Computed values

Formula & Space group & System & Functional & Ni-Si bond length (most elongated bond of this type) under a tensile strain of 0% [Å] & Ni-Si bond length (most elongated bond of this type) under a tensile strain of 1% [Å] & Ni-Si bond length (most elongated bond of this type) under a tensile strain of 2.5% [Å] & Ni-Si bond length (most elongated bond of this type) under a tensile strain of 5% [Å] & Ni-Si bond length (most elongated bond of this type) under a tensile strain of 7.5% [Å] & Ni-Si bond length (most elongated bond of this type) under a tensile strain of 10% [Å] \\
\hline
NiSi (nickel silicide) & Pnma, #62 & MnP-type structure, axes b < a < c, in tension along [110], other stresses relaxed & DFT-r2SCAN & 2.389 & 2.411 & 2.445 & 2.501 & 2.563 & 2.647 \\